Computed values

[r2SCAN+rVV10] Y6AlTe2 (space group P-62m, #189): mean net atomic charge of Y from Bader analysis = 1.08 e, mean net atomic charge of Al from Bader analysis = -2.69 e, mean net atomic charge of Te from Bader analysis = -1.89 e
[r²SCAN] Ca2AlTiSi2O9F (space group P-1, #2): mean net atomic charge of Ca from Bader analysis = 1.64 e, mean net atomic charge of Al from Bader analysis = 2.62 e, mean net atomic charge of Ti from Bader analysis = 2.40 e, mean net atomic charge of Si from Bader analysis = 3.31 e, mean net atomic charge of O from Bader analysis = -1.56 e, mean net atomic charge of F from Bader analysis = -0.91 e
[r²SCAN] FeTeS (space group Pmn2_1, #31): mean net atomic charge of Fe from Bader analysis = 0.53 e, mean net atomic charge of Te from Bader analysis = 0.14 e, mean net atomic charge of S from Bader analysis = -0.67 e
[r²SCAN] CaZn4Si3 (space group P4/mmm, #123): mean net atomic charge of Ca from Bader analysis = 1.41 e, mean net atomic charge of Zn from Bader analysis = 0.17 e, mean net atomic charge of Si from Bader analysis = -0.70 e
[r2SCAN+rVV10] Rb3AlSb2 (space group Ibam, #72): mean net atomic charge of Rb from Bader analysis = 0.72 e, mean net atomic charge of Al from Bader analysis = 1.55 e, mean net atomic charge of Sb from Bader analysis = -1.86 e
[r2SCAN+rVV10] Ba9Sb3N2 (space group P-3m1): mean net atomic charge of Ba from Bader analysis = 1.09 e, mean net atomic charge of Sb from Bader analysis = -1.98 e, mean net atomic charge of N from Bader analysis = -1.82 e
[r2SCAN+rVV10] (NH4)4(H6TeO6)2(P4O12)·2H2O (space group P-1, #2): mean net atomic charge of N from Bader analysis = -1.21 e, mean net atomic charge of H from Bader analysis = 0.58 e, mean net atomic charge of P from Bader analysis = 3.86 e, mean net atomic charge of Te from Bader analysis = 3.50 e, mean net atomic charge of O from Bader analysis = -1.39 e
[r²SCAN] Pd8Sn2Bi (space group C2/m): mean net atomic charge of Pd from Bader analysis = -0.28 e, mean net atomic charge of Sn from Bader analysis = 0.83 e, mean net atomic charge of Bi from Bader analysis = 0.57 e
[r²SCAN] Sc6As2PTe3 (space group C2/m, #12): mean net atomic charge of Sc from Bader analysis = 1.62 e, mean net atomic charge of As from Bader analysis = -1.86 e, mean net atomic charge of P from Bader analysis = -2.03 e, mean net atomic charge of Te from Bader analysis = -1.32 e
[r²SCAN] HfZrCSb (space group P-6m2, #187): mean net atomic charge of Hf from Bader analysis = 1.72 e, mean net atomic charge of Zr from Bader analysis = 1.63 e, mean net atomic charge of C from Bader analysis = -2.24 e, mean net atomic charge of Sb from Bader analysis = -1.10 e
[r2SCAN+U+rVV10] quadruple perovskite Cs4Bi2MnCl12: mean net atomic charge of Cs from Bader analysis = 0.88 e, mean net atomic charge of Bi from Bader analysis = 1.71 e, mean net atomic charge of Mn from Bader analysis = 1.47 e, mean net atomic charge of Cl from Bader analysis = -0.70 e
[r2SCAN+rVV10] BaAsN (space group C2/m): mean net atomic charge of Ba from Bader analysis = 1.33 e, mean net atomic charge of As from Bader analysis = -0.90 e, mean net atomic charge of N from Bader analysis = -0.43 e
[r²SCAN] Pd4Pt (space group R-3m, #166): mean net atomic charge of Pd from Bader analysis = 0.03 e, mean net atomic charge of Pt from Bader analysis = -0.11 e
[r²SCAN] LaBN2 (space group P-1, #2): mean net atomic charge of La from Bader analysis = 1.97 e, mean net atomic charge of B from Bader analysis = 2.21 e, mean net atomic charge of N from Bader analysis = -2.09 e
[r²SCAN] La2Pd2Ga3 (space group C2/m, #12): mean net atomic charge of La from Bader analysis = 1.34 e, mean net atomic charge of Pd from Bader analysis = -1.00 e, mean net atomic charge of Ga from Bader analysis = -0.22 e
[r²SCAN] Zr4Rh2N (space group Fd-3m): mean net atomic charge of Zr from Bader analysis = 1.50 e, mean net atomic charge of Rh from Bader analysis = -2.05 e, mean net atomic charge of N from Bader analysis = -1.90 e
[r2SCAN+rVV10] RbGePo3 (space group P-1, #2): mean net atomic charge of Rb from Bader analysis = 0.78 e, mean net atomic charge of Ge from Bader analysis = 0.20 e, mean net atomic charge of Po from Bader analysis = -0.33 e
[r²SCAN] Ba3Pt2Zn9 (space group Immm, #71): mean net atomic charge of Ba from Bader analysis = 1.21 e, mean net atomic charge of Pt from Bader analysis = -1.25 e, mean net atomic charge of Zn from Bader analysis = -0.12 e
[r²SCAN] V7Fe (space group I4/mmm, #139): mean net atomic charge of V from Bader analysis = 0.18 e, mean net atomic charge of Fe from Bader analysis = -1.26 e
[r2SCAN+rVV10] BaPd2SnBi (space group P2_1/m, #11): mean net atomic charge of Ba from Bader analysis = 1.29 e, mean net atomic charge of Pd from Bader analysis = -0.73 e, mean net atomic charge of Sn from Bader analysis = 0.24 e, mean net atomic charge of Bi from Bader analysis = -0.06 e
[r²SCAN] MgPd6Cu2 (space group P-3m1): mean net atomic charge of Mg from Bader analysis = 1.60 e, mean net atomic charge of Pd from Bader analysis = -0.33 e, mean net atomic charge of Cu from Bader analysis = 0.19 e
[r²SCAN] Zr3Mn (space group Cmcm, #63): mean net atomic charge of Zr from Bader analysis = 0.47 e, mean net atomic charge of Mn from Bader analysis = -1.40 e
[r²SCAN] Mg6Cu2In (space group Immm, #71): mean net atomic charge of Mg from Bader analysis = 1.37 e, mean net atomic charge of Cu from Bader analysis = -2.74 e, mean net atomic charge of In from Bader analysis = -2.76 e
[r²SCAN] ZrNi4Sn (space group F-43m, #216): mean net atomic charge of Zr from Bader analysis = 1.60 e, mean net atomic charge of Ni from Bader analysis = -0.43 e, mean net atomic charge of Sn from Bader analysis = 0.12 e